{"compound": "splitting of surface-bound HCOOH into surface-bound HCOO and one H adatom on Ru(0001) with C6H5C2H5 preadsorbed at an areal density of 1.3 nm⁻²", "system": "1.59 nm² cell, PhEt: ethylbenzene", "method": "optB88-vdW//rev-vdW-DF2", "remark": "the same calculation in rev-vdW-DF2 missed its lab check on clean surfaces' barriers; the clean surface's cell may differ in width", "transition-state energy relative to that on the clean surface, both referenced to the gas phase [eV]": -0.03}
{"compound": "CH3CH2C adsorbed on Si-terminated ZrSi2(021) (axes c < a < b)", "method": "rev-vdW-DF2", "nearest surface Si distance from adsorbate C [Å]": 1.89, "nearest surface Zr distance from adsorbate C [Å]": 2.53, "maximum C-C bond length within the adsorbate [Å]": 1.56, "d_max(C-H) within the adsorbate [Å]": 1.11}